Simulation summary

The neutral V_Au defect (8-fold site) in rhombohedral Mg4Au3Cu (No. 166) (32-atom supercell, referenced to the pure elements) was studied in PET-OMat-S (machine-learned potential), where its ΔE_f equals 1.12 eV.
Within r2SCAN-L, a vanadium substitutional on zirconium in cubic ZrNiCu4 (No. 216) (25% V substitution) is found to have an electronic DOS in a window of about ±0.4 eV centered on the Fermi energy of 0.548 states/eV per atom.
Within r2SCAN meta-GGA, the neutral Cr_Co defect in cubic CrMnCoSi (No. 216) (32 atoms/cell) (remark: doubtful: the cell may not be fully relaxed) is found to have a mean radial displacement of the defect's first coordination shell (positive outward) of 0.049 Å and a maximum change in position of a host atom of 0.066 Å.
tetragonal ZrTiSn (No. 139) was studied in PET-OMat-S (machine-learned potential), where its ΔE_f equals -0.45 eV atom⁻¹.